Relaxed structures from a DFT study of a C dangling bond (backed by three Si) near the interface of SiO2 on the polar faces of 4H-SiC

They can include metastable forms and reference structures, such as a clean host or a free molecule. Learned potentials proposed many of the starting structures, and made any amorphous part.

A reaction's end (C91H10O64Si120), relaxed in r2SCAN:
285
Lattice="11.0972 0 0 -0.4268 11.089 0 -0.8096 0.6209 25.9901" pbc="T T T"
C 4.038 4.618 0.528
C 8.298 9.006 0.609
C 7.976 1.044 0.715
C 4.933 1.634 0.662
C 0.965 5.309 0.737
C 3.145 7.624 0.652
C 10.873 0.158 0.815
C 1.885 2.389 0.782
C 10.004 3.084 0.817
C 7.024 3.894 0.787
C 9.176 6.088 0.804
C 6.105 6.844 0.752
C 0.183 8.306 0.804
C 5.305 9.807 0.766
C 2.321 10.566 0.779
Si 2.743 5.85 1.192
Si 7.059 10.3 1.201
Si 6.604 2.171 1.345
Si 3.622 2.892 1.256
Si 5.716 5.117 1.322
Si 7.836 7.336 1.317
Si 9.971 9.515 1.347
Si 1.471 0.674 1.416
Si 0.603 3.589 1.401
Si 8.727 4.34 1.393
Si -0.235 6.602 1.436
Si 4.857 8.087 1.351
Si 1.886 8.828 1.363
Si 4.043 11.038 1.367
Si 9.633 1.386 1.51
C 2.746 5.845 3.14
C 6.598 2.153 3.235
C 3.62 2.898 3.18
C 5.72 5.107 3.215
C 7.87 7.326 3.216
C 4.868 8.08 3.23
C 1.9 8.812 3.246
C 9.996 9.529 3.245
C 7.041 10.31 3.157
C 4.039 11.037 3.246
C 1.476 0.676 3.287
C 9.599 1.401 3.341
C 0.619 3.617 3.276
C 8.731 4.373 3.266
C -0.223 6.58 3.289
Si 6.181 0.426 3.849
Si 2.341 4.128 3.835
Si 4.445 6.345 3.834
Si 6.592 8.578 3.824
Si 3.191 1.18 3.872
Si 0.209 1.902 3.931
Si 8.297 2.644 3.893
Si 5.311 3.384 3.854
Si 10.442 4.854 3.895
Si 7.433 5.607 3.854
Si 1.493 7.078 3.859
Si 9.574 7.814 3.878
Si 3.603 9.313 3.876
Si 0.611 10.031 3.885
Si 8.723 10.755 3.887
C 6.173 0.42 5.749
C 2.342 4.129 5.745
C 7.439 5.605 5.748
C 4.451 6.348 5.737
C 6.589 8.572 5.732
C 3.187 1.176 5.772
C 0.199 1.904 5.804
C 8.295 2.641 5.774
C 5.313 3.382 5.753
C 10.44 4.857 5.775
C 1.49 7.078 5.755
C 9.581 7.814 5.767
C 3.604 9.31 5.769
C 0.617 10.034 5.78
C 8.722 10.761 5.775
Si 1.48 0.673 6.409
Si 9.576 1.401 6.388
Si 6.586 2.14 6.381
Si 3.613 2.897 6.396
Si 0.637 3.635 6.388
Si 8.724 4.37 6.377
Si 5.728 5.116 6.365
Si 2.76 5.85 6.39
Si -0.221 6.586 6.375
Si 7.862 7.335 6.363
Si 4.884 8.073 6.373
Si 1.904 8.804 6.395
Si 10.006 9.537 6.399
Si 7.015 10.282 6.394
Si 4.04 11.031 6.395
C 7.86 7.34 8.242
C 1.477 0.677 8.299
C 9.574 1.398 8.262
C 6.58 2.133 8.265
C 3.612 2.893 8.295
C 0.641 3.636 8.267
C 8.728 4.366 8.255
C 5.725 5.118 8.251
C 2.757 5.849 8.288
C -0.216 6.59 8.253
C 4.886 8.071 8.271
C 1.905 8.804 8.286
C 10.008 9.543 8.286
C 7.013 10.286 8.289
C 4.035 11.028 8.293
Si 6.99 3.865 8.845
Si 9.159 6.122 8.834
Si 7.872 0.924 8.92
Si 4.882 1.659 8.945
Si 1.908 2.409 8.931
Si 10.036 3.114 8.857
Si 4.032 4.616 8.925
Si 1.05 5.355 8.917
Si 6.163 6.838 8.894
Si 3.187 7.574 8.922
Si 0.195 8.309 8.907
Si 8.294 9.053 8.908
Si 5.308 9.791 8.926
Si 2.331 10.53 8.921
Si -0.667 11.273 8.913
C 10.048 3.103 10.72
C 6.982 3.856 10.697
C 9.159 6.127 10.685
C 7.875 0.929 10.833
C 1.905 2.417 10.839
C 4.035 4.618 10.834
C 1.048 5.351 10.829
C 6.164 6.837 10.793
C 3.19 7.575 10.83
C 0.19 8.303 10.8
C 8.293 9.052 10.804
C 5.308 9.791 10.832
C 2.325 10.532 10.81
C -0.671 11.282 10.806
C 4.878 1.658 10.876
Si 8.729 4.362 11.114
Si 1.469 0.683 11.417
Si 5.769 5.1 11.4
Si -0.261 6.569 11.408
Si 7.879 7.307 11.398
Si 1.894 8.807 11.427
Si 10.01 9.55 11.405
Si 7.018 10.286 11.447
Si 9.584 1.433 11.459
Si 6.603 2.171 11.46
Si 3.599 2.909 11.508
Si 0.6 3.63 11.464
Si 2.761 5.852 11.464
Si 4.9 8.067 11.47
Si 4.019 11.005 11.484
C 8.735 4.347 12.839
C 1.473 0.684 13.275
C 5.812 5.088 13.283
C -0.288 6.542 13.312
C 7.897 7.278 13.298
C 1.875 8.804 13.304
C 10.013 9.566 13.277
C 7.019 10.286 13.336
C 9.581 1.461 13.44
C 6.617 2.183 13.396
C 0.561 3.634 13.42
C 2.779 5.866 13.373
C 4.917 8.061 13.413
C 4.017 10.987 13.406
C 3.58 2.928 13.473
Si 7.633 5.446 13.813
Si 8.352 2.887 13.896
Si 10.192 4.801 13.866
Si 4.549 6.306 13.933
Si 1.417 7.081 13.91
Si 9.593 7.823 13.861
Si 0.615 10.052 13.895
Si 8.726 10.787 13.939
Si 6.166 0.432 13.969
Si 3.161 1.154 13.968
Si 0.221 1.883 13.999
Si 5.345 3.419 13.974
Si 6.658 8.534 13.973
Si 3.555 9.223 14.037
Si 2.243 4.201 14.053
C 8.716 4.415 15.164
H 1.257 7.157 15.357
O 9.533 7.957 15.494
O 0.667 10.22 15.544
O 6.052 0.421 15.586
O 2.957 1.034 15.601
O 5.508 3.632 15.608
O 4.779 6.172 15.567
O 6.981 8.575 15.61
O 8.73 10.533 15.575
O 0.424 1.671 15.662
O 1.987 4.482 15.674
O 3.335 8.942 15.656
Si 8.48 9.021 16.136
Si 1.528 0.557 16.221
H 8.696 4.456 16.25
Si 5.177 4.921 16.53
Si 6.206 0.752 17.143
H 10.394 1.747 17.086
Si 2.391 5.132 17.11
O 2.438 6.749 17.111
Si 3.086 8.24 17.11
O 7.441 1.778 17.309
O 3.873 4.569 17.423
O 4.87 1.484 17.716
O 6.265 5.299 17.662
O 8.743 8.97 17.707
O 1.643 0.431 17.824
O 4.543 8.172 17.796
O 10.01 1.531 17.948
O 6.052 10.417 17.886
O 2.102 9.116 18.053
O 1.491 4.581 18.339
Si 8.597 2.151 18.373
O 8.704 3.774 18.5
O 8.937 6.473 18.681
Si 5.564 9.071 18.652
Si 8.379 7.978 18.922
Si 1.491 10.336 18.916
Si 4.548 2.227 19.124
O 6.772 8.075 19.063
O 2.982 2.597 19.28
Si 5.868 5.052 19.255
O 5.475 3.497 19.411
Si 8.685 5.069 19.47
O 0.081 9.99 19.623
Si 1.869 3.694 19.659
H 4.821 5.949 19.735
O 8.157 1.461 19.77
O 4.834 9.546 20
O 7.217 5.242 20.135
O 4.986 1.159 20.243
O 0.512 2.987 20.2
O 2.494 10.692 20.151
O 9.062 8.561 20.257
O 9.776 4.85 20.636
Si 4.044 10.783 20.657
Si 10.092 9.694 20.76
O 2.423 4.637 20.888
Si 8.649 1.159 21.273
Si -0.537 3.589 21.296
O 9.251 10.978 21.267
O 9.514 2.454 21.749
O 1.067 6.704 21.742
O -0.297 9.019 22.083
O 7.323 0.919 22.181
Si 1.64 5.235 22.181
O 4.444 10.727 22.216
O 0.379 4.23 22.489
Si 0.203 7.623 22.746
H 8.135 7.983 22.932
H 9.142 9.217 22.971
O 8.225 8.927 23.117
Si 5.608 11.498 23.063
O 9.964 6.775 23.177
O 2.484 5.487 23.532
O 5.271 1.54 23.908
O 8.783 4.522 24.127
O 1.085 7.914 24.063
O 4.066 3.666 24.213
O 6.132 10.503 24.187
O 3.845 8.106 24.281
O 2.342 10.09 24.346
O 2.647 1.551 24.37
O 9.917 2.22 24.398
O 5.022 5.938 24.356
O 6.554 8.125 24.399
O 8.611 10.739 24.427
O -0.008 11.28 24.366
Si 9.613 5.888 24.49
Si 3.629 5.131 24.634
Si 7.391 9.593 24.649
Si 4.087 2.182 24.772
Si 2.388 8.544 24.799
Si 5.211 7.456 24.893
Si 1.495 11.316 24.928
Si 10.098 0.705 24.959
Si 8.814 3.19 25.082
O 7.499 2.16 25.314
O -0.075 5.652 25.29
O 8.624 6.843 25.353
H 0.995 3.012 25.677
H 6.239 4.516 25.682
H -0.626 8.877 25.699
H 4.446 10.419 25.663

A reaction's end (C91H10O64Si120), relaxed in r2SCAN:
285
Lattice="11.0972 0 0 -0.4268 11.089 0 -0.8096 0.6209 25.9901" pbc="T T T"
C 4.056 4.65 0.5
C 3.16 7.643 0.611
C 7.951 1.061 0.746
C 4.934 1.644 0.654
C 0.976 5.307 0.729
C 6.156 6.879 0.715
C 8.28 9.057 0.702
C 2.304 10.573 0.743
C 10.848 0.13 0.752
C 1.882 2.395 0.76
C 10.004 3.071 0.791
C 7.026 3.908 0.782
C 9.193 6.09 0.816
C 0.181 8.303 0.848
C 5.296 9.831 0.788
Si 3.624 2.911 1.23
Si 2.753 5.87 1.165
Si 5.732 5.146 1.297
Si 7.855 7.344 1.347
Si 4.869 8.1 1.332
Si 7.026 10.342 1.276
Si 1.454 0.674 1.376
Si 6.589 2.193 1.36
Si 0.602 3.588 1.387
Si 8.732 4.337 1.386
Si 1.909 8.838 1.369
Si 9.973 9.536 1.405
Si 4.023 11.056 1.359
Si 9.628 1.38 1.493
Si -0.22 6.58 1.464
C 2.748 5.859 3.126
C 6.59 2.168 3.244
C 3.617 2.913 3.163
C 5.724 5.126 3.199
C 7.877 7.336 3.233
C 4.873 8.086 3.219
C 1.906 8.822 3.249
C 7.029 10.328 3.196
C 4.028 11.049 3.242
C 1.464 0.681 3.26
C 9.598 1.403 3.331
C 0.615 3.622 3.266
C 8.732 4.376 3.261
C -0.22 6.585 3.309
C 9.995 9.541 3.279
Si 5.305 3.402 3.847
Si 2.338 4.139 3.822
Si 4.445 6.355 3.827
Si 6.588 8.585 3.838
Si 6.164 0.444 3.864
Si 3.18 1.193 3.858
Si 0.207 1.908 3.923
Si 8.295 2.649 3.891
Si 10.442 4.854 3.901
Si 7.434 5.611 3.856
Si 1.5 7.086 3.861
Si 9.579 7.82 3.897
Si 3.608 9.322 3.876
Si 0.618 10.044 3.89
Si 8.719 10.77 3.909
C 5.309 3.393 5.748
C 2.34 4.137 5.737
C 7.439 5.609 5.749
C 4.451 6.355 5.733
C 6.588 8.577 5.739
C 6.166 0.429 5.758
C 3.181 1.185 5.763
C 0.198 1.908 5.798
C 8.295 2.645 5.773
C 10.44 4.86 5.777
C 1.492 7.085 5.756
C 9.582 7.82 5.778
C 3.607 9.316 5.768
C 0.62 10.042 5.783
C 8.719 10.769 5.788
Si 1.479 0.681 6.41
Si 9.576 1.409 6.394
Si 6.583 2.15 6.382
Si 3.61 2.905 6.391
Si 0.638 3.639 6.388
Si 8.724 4.373 6.38
Si 5.727 5.123 6.367
Si 2.761 5.855 6.389
Si -0.218 6.59 6.38
Si 7.862 7.339 6.37
Si 4.883 8.078 6.378
Si 1.906 8.81 6.398
Si 10.008 9.545 6.407
Si 7.011 10.29 6.402
Si 4.034 11.039 6.397
C 7.86 7.343 8.246
C 1.477 0.682 8.3
C 9.575 1.403 8.266
C 6.579 2.138 8.266
C 3.611 2.897 8.292
C 0.642 3.639 8.266
C 8.728 4.369 8.257
C 5.725 5.122 8.251
C 2.758 5.852 8.287
C -0.215 6.593 8.256
C 4.885 8.074 8.273
C 1.905 8.808 8.288
C 10.009 9.547 8.291
C 7.012 10.29 8.294
C 4.032 11.032 8.294
Si 6.99 3.869 8.848
Si 9.16 6.124 8.838
Si 7.872 0.928 8.925
Si 4.881 1.663 8.947
Si 1.908 2.412 8.934
Si 10.037 3.118 8.861
Si 4.032 4.619 8.927
Si 1.051 5.357 8.92
Si 6.162 6.841 8.899
Si 3.187 7.576 8.926
Si 0.196 8.312 8.912
Si 8.294 9.056 8.913
Si 5.306 9.794 8.931
Si 2.329 10.534 8.925
Si -0.667 11.277 8.918
C 10.048 3.103 10.723
C 6.982 3.857 10.7
C 9.16 6.127 10.687
C 7.876 0.93 10.836
C 1.905 2.418 10.84
C 4.036 4.618 10.835
C 1.05 5.351 10.83
C 6.164 6.838 10.796
C 3.191 7.576 10.832
C 0.191 8.304 10.802
C 8.294 9.053 10.807
C 5.307 9.792 10.835
C 2.324 10.532 10.812
C -0.671 11.283 10.81
C 4.878 1.659 10.876
Si 8.73 4.362 11.119
Si 1.47 0.683 11.421
Si 5.769 5.1 11.404
Si -0.26 6.569 11.411
Si 7.88 7.307 11.403
Si 1.895 8.807 11.431
Si 10.011 9.551 11.411
Si 9.584 1.433 11.467
Si 6.603 2.171 11.464
Si 3.599 2.909 11.511
Si 0.601 3.63 11.469
Si 2.762 5.852 11.467
Si 4.9 8.067 11.476
Si 7.019 10.286 11.453
Si 4.019 11.005 11.489
C 8.736 4.343 12.843
C 1.474 0.683 13.278
C 5.813 5.085 13.286
C -0.287 6.539 13.313
C 7.899 7.276 13.3
C 1.876 8.802 13.306
C 10.014 9.564 13.281
C 7.02 10.282 13.341
C 9.581 1.457 13.448
C 6.617 2.18 13.399
C 0.562 3.631 13.421
C 2.78 5.864 13.374
C 4.917 8.059 13.419
C 4.016 10.984 13.409
C 3.581 2.925 13.473
Si 7.634 5.443 13.818
Si 8.353 2.884 13.902
Si 10.193 4.798 13.87
Si 4.551 6.303 13.94
Si 1.418 7.078 13.912
Si 9.594 7.819 13.864
Si 0.616 10.05 13.899
Si 6.166 0.427 13.973
Si 3.162 1.151 13.973
Si 0.224 1.879 14.007
Si 5.345 3.416 13.978
Si 6.66 8.53 13.98
Si 3.555 9.22 14.045
Si 8.727 10.781 13.95
Si 2.244 4.199 14.054
C 8.717 4.412 15.169
H 1.257 7.154 15.359
O 9.539 7.948 15.495
O 0.669 10.216 15.545
O 6.053 0.409 15.587
O 2.958 1.031 15.605
O 5.505 3.624 15.611
O 4.785 6.164 15.57
O 6.987 8.563 15.614
O 8.731 10.518 15.584
O 0.43 1.666 15.668
O 1.988 4.479 15.67
O 3.327 8.938 15.662
Si 1.531 0.549 16.232
Si 8.485 9.006 16.151
H 8.697 4.452 16.255
Si 5.178 4.912 16.537
Si 6.221 0.72 17.147
H 10.397 1.736 17.095
Si 2.389 5.125 17.11
O 2.43 6.742 17.11
Si 3.083 8.232 17.119
O 7.446 1.757 17.31
O 3.87 4.565 17.423
O 4.883 1.428 17.738
O 6.267 5.275 17.67
O 8.755 8.936 17.718
O 4.551 8.148 17.782
O 1.221 11.501 17.83
O 6.083 10.38 17.869
O 10.011 1.495 17.95
O 2.105 9.103 18.071
O 1.485 4.559 18.327
Si 8.6 2.112 18.385
O 8.707 3.733 18.525
Si 5.577 9.042 18.638
O 8.932 6.436 18.691
Si 8.395 7.949 18.943
Si 1.473 10.319 18.936
Si 4.544 2.19 19.131
O 6.783 8.052 19.063
O 2.974 2.551 19.233
Si 5.869 5.021 19.263
O 5.464 3.466 19.407
Si 8.687 5.036 19.489
Si 1.868 3.648 19.629
O 0.053 10.001 19.624
H 4.824 5.92 19.743
O 8.152 1.391 19.767
O 4.814 9.534 19.962
O 7.215 5.199 20.146
O 0.507 2.95 20.165
O 2.48 10.666 20.176
O 4.96 1.144 20.283
O 9.096 8.512 20.273
O 9.782 4.818 20.651
Si 4.035 10.751 20.663
Si -0.984 9.646 20.808
O 2.449 4.556 20.866
Si 8.659 1.103 21.27
Si -0.528 3.544 21.279
O 9.238 10.915 21.305
O 9.52 2.409 21.715
O 1.045 6.596 21.671
H 6.468 8.971 21.743
H 7.206 8.925 21.769
O -0.164 8.988 22.047
Si 1.656 5.165 22.147
O 7.335 0.89 22.2
O 4.491 10.65 22.214
O 0.406 4.148 22.48
Si 0.285 7.589 22.702
Si 5.598 11.506 23.052
O 10.036 6.805 23.215
O 2.539 5.408 23.477
O 5.214 1.576 23.798
O 1.357 7.794 23.889
O 8.797 4.511 24.123
O 9.721 2.092 24.323
O 4.215 3.724 24.275
O 5.045 6.055 24.298
O 4 8.315 24.304
O 6.722 8.252 24.338
O 2.303 10.131 24.297
O 8.632 10.493 24.285
O 6.091 10.639 24.312
O -0.01 11.419 24.265
O 2.647 1.616 24.376
Si 9.634 5.882 24.472
Si 3.685 5.182 24.602
Si 2.46 8.589 24.74
Si 4.105 2.217 24.756
Si 5.331 7.557 24.841
Si 7.297 9.724 24.839
Si 1.47 11.362 24.88
Si 9.619 11.679 24.866
H 9.818 8.455 25.023
Si 8.76 3.161 25.058
O 7.407 2.178 25.337
O -0.062 5.634 25.291
O 8.652 6.84 25.362
O -0.543 8.964 25.389
H 0.986 3.028 25.655
H 6.238 4.509 25.677
H 4.456 10.461 25.686

A reaction's end (C91H10O64Si120), relaxed in r2SCAN:
285
Lattice="11.0972 0 0 -0.4268 11.089 0 -0.8096 0.6209 25.9901" pbc="T T T"
C 4.062 4.652 0.508
C 3.167 7.646 0.614
C 4.933 1.641 0.653
C 0.965 5.322 0.724
C 6.162 6.886 0.707
C 8.266 9.069 0.732
C 10.842 0.155 0.804
C 7.953 1.06 0.762
C 1.881 2.407 0.769
C 9.998 3.083 0.813
C 7.03 3.914 0.782
C 9.19 6.1 0.792
C 5.292 9.838 0.807
C 2.307 10.588 0.767
C 0.178 8.321 0.853
Si 3.626 2.916 1.236
Si 2.75 5.872 1.163
Si 5.735 5.152 1.298
Si 4.87 8.103 1.337
Si 7.018 10.351 1.309
Si 1.458 0.694 1.403
Si 6.589 2.199 1.359
Si 0.599 3.605 1.392
Si 8.732 4.355 1.394
Si -0.228 6.608 1.444
Si 7.856 7.345 1.352
Si 1.895 8.838 1.351
Si 9.979 9.531 1.405
Si 4.026 11.064 1.379
Si 9.62 1.4 1.526
C 2.747 5.862 3.125
C 6.589 2.172 3.245
C 3.618 2.915 3.167
C 5.725 5.131 3.2
C 7.876 7.338 3.237
C 4.874 8.088 3.223
C 1.907 8.825 3.24
C 7.027 10.333 3.215
C 1.466 0.689 3.276
C 0.614 3.628 3.271
C 8.73 4.383 3.268
C -0.226 6.587 3.298
C 9.994 9.546 3.28
C 4.028 11.055 3.255
C 9.594 1.411 3.353
Si 5.305 3.407 3.85
Si 2.338 4.144 3.825
Si 4.443 6.358 3.828
Si 6.587 8.586 3.845
Si 6.163 0.45 3.876
Si 3.182 1.198 3.87
Si 0.206 1.917 3.934
Si 8.291 2.658 3.902
Si 10.441 4.863 3.901
Si 7.434 5.616 3.862
Si 1.494 7.089 3.855
Si 9.58 7.822 3.898
Si 3.605 9.323 3.876
Si 0.618 10.044 3.892
Si 8.72 10.772 3.919
C 2.34 4.14 5.739
C 4.45 6.357 5.733
C 6.587 8.579 5.744
C 6.166 0.433 5.766
C 3.181 1.188 5.77
C 0.197 1.912 5.806
C 8.292 2.649 5.78
C 5.309 3.396 5.75
C 10.438 4.863 5.779
C 7.438 5.612 5.753
C 1.49 7.087 5.752
C 9.581 7.822 5.779
C 3.606 9.318 5.769
C 0.62 10.044 5.784
C 8.72 10.771 5.794
Si 1.478 0.683 6.414
Si 9.574 1.412 6.399
Si 6.581 2.154 6.389
Si 3.609 2.908 6.395
Si 0.637 3.644 6.391
Si 8.723 4.377 6.384
Si 5.726 5.125 6.369
Si 2.759 5.858 6.388
Si -0.219 6.592 6.38
Si 7.862 7.341 6.373
Si 4.881 8.079 6.38
Si 1.905 8.811 6.398
Si 10.008 9.546 6.41
Si 7.011 10.292 6.407
Si 4.033 11.04 6.401
C 7.86 7.344 8.248
C 1.476 0.682 8.302
C 9.573 1.404 8.269
C 6.578 2.139 8.271
C 3.611 2.898 8.293
C 0.641 3.64 8.268
C 8.727 4.37 8.26
C 5.724 5.123 8.252
C 2.756 5.853 8.286
C -0.215 6.593 8.256
C 4.884 8.074 8.274
C 1.904 8.808 8.287
C 10.009 9.547 8.292
C 7.011 10.291 8.297
C 4.032 11.032 8.296
Si 9.16 6.125 8.839
Si 7.871 0.929 8.928
Si 4.88 1.663 8.949
Si 1.907 2.413 8.934
Si 10.036 3.118 8.864
Si 6.989 3.869 8.851
Si 4.031 4.621 8.927
Si 1.051 5.358 8.921
Si 6.162 6.841 8.9
Si 3.186 7.576 8.926
Si 0.195 8.312 8.912
Si 8.294 9.057 8.915
Si 5.306 9.794 8.932
Si 2.329 10.533 8.925
Si -0.668 11.277 8.919
C 10.047 3.102 10.724
C 6.981 3.855 10.702
C 9.159 6.125 10.688
C 7.875 0.929 10.838
C 1.905 2.418 10.837
C 4.036 4.619 10.834
C 1.049 5.351 10.829
C 6.163 6.835 10.796
C 3.189 7.574 10.831
C 0.19 8.303 10.802
C 8.294 9.051 10.808
C 5.308 9.789 10.834
C 2.324 10.53 10.811
C -0.672 11.281 10.81
C 4.877 1.657 10.877
Si 8.729 4.36 11.121
Si 1.469 0.682 11.417
Si 5.768 5.099 11.406
Si -0.26 6.567 11.41
Si 7.879 7.304 11.401
Si 1.893 8.806 11.43
Si 10.01 9.549 11.411
Si 9.583 1.431 11.469
Si 6.602 2.169 11.467
Si 3.599 2.91 11.508
Si 0.601 3.63 11.466
Si 2.761 5.851 11.469
Si 4.898 8.064 11.475
Si 7.019 10.284 11.453
Si 4.02 11.002 11.486
C 8.734 4.339 12.845
C 1.475 0.682 13.27
C 5.812 5.082 13.288
C -0.288 6.535 13.31
C 7.898 7.271 13.295
C 1.874 8.799 13.303
C 10.014 9.561 13.282
C 7.02 10.277 13.339
C 6.616 2.174 13.403
C 0.561 3.63 13.415
C 2.778 5.861 13.377
C 4.915 8.053 13.415
C 4.018 10.979 13.404
C 9.58 1.451 13.451
C 3.581 2.926 13.464
Si 7.633 5.44 13.819
Si 8.352 2.88 13.904
Si 10.192 4.795 13.869
Si 4.55 6.298 13.943
Si 1.416 7.077 13.911
Si 9.594 7.815 13.859
Si 0.617 10.05 13.896
Si 6.166 0.42 13.975
Si 3.166 1.152 13.955
Si 0.225 1.879 13.998
Si 5.343 3.412 13.978
Si 6.656 8.523 13.971
Si 3.553 9.213 14.041
Si 8.726 10.773 13.955
Si 2.242 4.194 14.054
C 8.717 4.409 15.171
H 1.248 7.155 15.357
O 9.534 7.935 15.49
O 0.678 10.228 15.54
O 6.056 0.386 15.589
O 2.974 1.044 15.584
O 5.5 3.615 15.612
O 4.782 6.155 15.574
O 6.973 8.545 15.604
O 8.723 10.498 15.588
O 0.442 1.678 15.655
O 1.98 4.462 15.671
O 3.328 8.918 15.655
Si 8.469 8.981 16.144
Si 1.55 0.567 16.213
H 8.698 4.448 16.258
Si 5.17 4.901 16.543
H 10.397 1.755 17.062
Si 2.375 5.103 17.117
O 2.405 6.721 17.104
Si 3.061 8.209 17.108
Si 6.206 0.674 17.157
O 7.434 1.701 17.344
O 3.861 4.552 17.424
O 4.864 1.38 17.741
O 6.256 5.252 17.682
O 8.711 8.876 17.71
O 1.709 0.447 17.803
O 4.518 8.109 17.789
O 10.022 1.481 17.911
O 6.056 10.328 17.872
O 2.079 9.096 18.037
O 1.481 4.536 18.34
Si 8.61 2.054 18.395
O 8.678 3.675 18.558
Si 5.547 8.995 18.647
O 8.913 6.383 18.724
Si 8.352 7.893 18.938
Si 1.459 10.326 18.887
Si 4.529 2.149 19.131
O 6.742 7.992 19.072
O 2.968 2.532 19.239
Si 5.853 4.975 19.272
O 5.469 3.413 19.396
O -0.03 10.078 19.45
Si 8.667 4.979 19.522
Si 1.858 3.623 19.646
O 8.223 1.279 19.769
H 4.797 5.857 19.756
O 4.795 9.491 19.976
O 0.495 2.908 20.164
O 7.191 5.154 20.168
O 9.034 8.519 20.248
O 2.443 10.624 20.163
O 4.931 1.099 20.286
O 9.755 4.739 20.683
Si -0.948 9.6 20.683
Si 4 10.705 20.662
O 2.434 4.511 20.895
Si 8.696 1.006 21.285
Si -0.53 3.478 21.301
O 9.298 10.823 21.369
O 9.537 2.319 21.744
O 0.057 8.841 21.684
O 1.061 6.547 21.753
O 7.344 0.785 22.187
Si 1.636 5.115 22.185
O 4.462 10.611 22.216
O 0.411 4.058 22.502
Si 0.227 7.585 22.729
Si 5.571 11.479 23.036
O 10.024 6.585 23.078
O 2.522 5.33 23.524
H 9.358 8.82 23.519
O 5.184 1.57 23.753
H -0.514 9.713 23.808
O 1.36 7.773 23.917
O -0.847 8.794 23.879
O 8.744 4.491 24.135
O 4.269 3.725 24.308
O 5.033 6.075 24.289
O 6.724 8.3 24.312
O 4.016 8.352 24.304
O 2.261 10.122 24.307
O 6.041 10.659 24.34
O 2.62 1.621 24.378
O 9.8 2.151 24.372
Si 9.596 5.868 24.445
O 8.571 10.597 24.369
O -0.056 11.291 24.359
Si 3.694 5.172 24.617
Si 4.102 2.212 24.749
Si 2.471 8.574 24.739
Si 5.34 7.573 24.831
Si 7.248 9.766 24.892
Si 1.477 11.367 24.922
Si 10.016 0.663 24.951
Si 8.76 3.175 25.086
O 7.443 2.141 25.346
O -0.096 5.671 25.287
O 8.596 6.811 25.332
H 0.983 3.04 25.664
H 6.247 4.52 25.677
H 4.455 10.475 25.705
H -0.673 8.863 25.756
